## single palladium adatom at the B-type step edge, with its triangular microfacet, on gold (111)
RPBE results
remark: the same calculation in r2SCAN+rVV10 missed its lab check on metal adatoms
adsorption energy at the base of the step, with respect to an isolated atom (negative means binding): -2.680 eV